1. α-quartz SiO2(0001) with 9.7 geminal silanols per nm², C atom (in C2H6In; bonded to 3 H and In; one of 2 alike) of the adsorbed product of the step O-H* + InMe3 → O-InMe2* + CH4, coverage 0.70 per nm²: r²SCAN+rVV10 (remark: the product may have lower forms) d(C–H) 1.09 Å, d(C–In) 2.14 Å, Δz above the uppermost heavy atom of the adsorbate-free surface 2.0 Å
2. clean Si(100)-p(2×2) with buckled dimers, C atom (bonded to 3 H and C; one of 4 alike) of intact adsorbed Hf(NEtMe)4, areal coverage of 0.42 per square nanometer: r²SCAN+rVV10 d(C–H) 1.09 Å, d_C-C 1.53 Å, Δz above the uppermost heavy atom of the adsorbate-free surface 4.9 Å
3. bare Mo(110), C atom (bonded to H, O and 2 C; one of 4 alike) of intact adsorbed Ti(OiPr)4, coverage 0.65 per nm²: r²SCAN+rVV10 d(C–H) 1.10 Å, d(C–O) 1.43 Å, d_C-C 1.51 Å, Δz above the uppermost heavy atom of the adsorbate-free surface 3.3 Å
4. hydroxylated monoclinic ZrO2(-111), with 4.5 bridging OH per nm², C atom (in C5H5Zr; bonded to H, 2 C and Zr; one of 5 alike) of the adsorbed product of the step O-H* + (O)2Zr(C5H5)(NMe2)* → (O)3Zr(C5H5)* + HNMe2 (earlier: ZrCp(NMe2)3 binds at O-H and loses NMe2 as HNMe2, then the grafted group loses NMe2 as HNMe2 to another O-H), coverage 0.75 per nm²: r²SCAN+rVV10 (remark: the product may have lower forms) d(C–H) 1.08 Å, shortest C–C bond 1.41 Å, max. C-C bond distance 1.42 Å, d(C–Zr) 2.57 Å, Δz above the uppermost heavy atom of the adsorbate-free surface 3.1 Å
5. hydroxylated α-Al2O3 (0001) facet with bridge-bonded OH at a surface concentration of 15.3/nm², C atom (in a molecule with no bond to the surface; bonded to H, 2 C and Ru; C-C 1.43 to 1.52 Å, C-Ru 2.16 Å; one of 4 alike) of intact adsorbed (benzene)(1,3-cyclohexadiene)ruthenium, areal coverage of 0.73 per square nanometer: r²SCAN+rVV10 d(C–H) 1.09 Å, Δz above the uppermost heavy atom of the adsorbate-free surface 4.3 Å
6. OH/NH-terminated β-Si3N4(0001) with 6.0 OH nm⁻² and 6.0 NH nm⁻², C atom (in C12H33N4Zr; bonded to 3 H and N; C-N 1.44 Å; one of 3 alike) of reacted Zr(NEtMe)4 (turned into C12H33N4Zr (with H from the slab, on O)), areal coverage of 0.67 per square nanometer: r²SCAN+rVV10 (remark: the surface is metastable, as it has a lower form; other products may be lower) d(C–H) 1.10 Å, Δz above the uppermost heavy atom of the adsorbate-free surface 1.4 Å
7. clean Ge(100)-p(2×2) with buckled dimers, C atom (in C4H13N2Si; bonded to 3 H and N; one of 4 alike) of the adsorbed product of the step SiH(NMe2)3 → SiH(NMe2)2* + NMe2*, areal coverage of 0.78 per square nanometer: r²SCAN+rVV10 (remark: the product may have lower forms) d(C–H) 1.09 Å, d(C–N) 1.48 Å, Δz above the uppermost heavy atom of the adsorbate-free surface 2.0 Å
8. hydroxylated monoclinic HfO2(-111), with 2.3 terminal OH, 2.3 bridging OH and 2.3 H2O per nm², C atom (bonded to 3 H and C) of intact adsorbed EtSH, coverage 0.76 per nm²: r²SCAN+rVV10 d(C–H) 1.09 Å, d_C-C 1.51 Å, Δz above the uppermost heavy atom of the adsorbate-free surface 1.5 Å